formula & symmetry & system & method & result \\
\hline
NbTi2VO8 & Cm & - & PET-OMat-S+D3(BJ) (machine-learned potential) & volume per atom 12.7 Å³/atom \\
Mo2S3Se & P3m1 & -1.5% uniaxial strain along [1-100] & MACE-MPA-0+D3(BJ) (machine-learned potential) & lowest zone-center optical phonon frequency (negative if imaginary) 20.94 1/cm \\
YB6 (yttrium boride) & Pm-3m & (111) biaxial strain, ε = +2.25% & DFT-LDA & volume per atom 9.6 Å³/atom \\
ScZnAlO4 & R3m & -0.75% biaxial strain in the (0001) plane & PET-OMat-S (machine-learned potential) & volume per atom 11.0 Å³/atom \\